| Crystal | Space group | System | Theory | Remark | Result |
|---|---|---|---|---|---|
| orthorhombic ZnGeO3 (zinc metagermanate) | Amm2, no. 38 | - | RPA@r2SCAN | doubtful: it includes the strain energy of another functional's geometry | formation enthalpy -1.76 eV atom⁻¹ |
| trigonal Mg2Zn2S3Se | P3m1, no. 156 | - | PET-MAD-S 1.6 (machine-learned potential) | - | formation enthalpy -1.29 eV atom⁻¹ |
| hexagonal V3ZnN2 | P63/mmc, no. 194 | - | PBEsol | - | formation enthalpy -0.94 eV atom⁻¹ |
| rhombohedral LuInSe2 | R3m, no. 160 | - | MGGAC | doubtful | conduction-band effective mass 0.80 m0 |
| LaRuIrAsP | Imm2 | - | r²SCAN | - | DOS near E_F (about ±0.4 eV) 0.469 states/eV per atom; energy per atom referenced to the C2221 atomic arrangement -5.507 meV atom⁻¹ |
| CaMnRhP2 | I-4m2 | - | TM | - | DOS near E_F (about ±0.2 eV) 0.420 states/eV per atom |
| orthorhombic ScNi2Pt2Au | Imm2, no. 44 | under biaxial strain of +0.8% in the (001) plane | PBEsol+DMFT | - | maximum long-time d-shell magnetic moment in the paramagnetic phase 0.238 μB; largest instantaneous d-shell magnetic moment 1.033 μB; ratio of the quasiparticle effective mass to the band mass 1.591 |
| hexagonal La2YScO6 | P-6m2, no. 187 | -3% [0001] uniaxial strain, lateral dimensions fixed | HSE06 | - | mean nearest-neighbour distance 2.228 Å; min. Sc–1NN distance 2.180 Å; maximum first-shell bond length around scandium 2.180 Å |
| hexagonal ReSSe | P63mc, no. 186 | - | LDA | - | DOS near E_F (about ±0.2 eV) 0.750 states/eV per atom |
| r-boron nitride | R3m, no. 160 | shear strain of +1.5% between the [1-100] and [11-20] directions | SCAN | doubtful | direction-averaged hole mass m_h (harmonic mean) 0.924 m0 |
| triclinic Sr2Mg2ZnHg3Si4 | P1, no. 1 | - | PET-OMAD-S (machine-learned potential) | doubtful | G_VRH 24.72 GPa; VRH Young's modulus 64.47 GPa; highest Gamma-point phonon wavenumber of the calculated cell 345.5 cm⁻¹; relative energy vs. the Cm ordering with 39% heteroatomic pairs -3.097 meV atom⁻¹; polycrystalline Poisson's ratio ν (Hill average) 0.304; longitudinal wave velocity of the polycrystalline aggregate 3.686 km/s |
| tetragonal Fe3N2 | I4/mmm, no. 139 | - | OFR2 | - | magnetic moment per atom 1.17 μB/atom |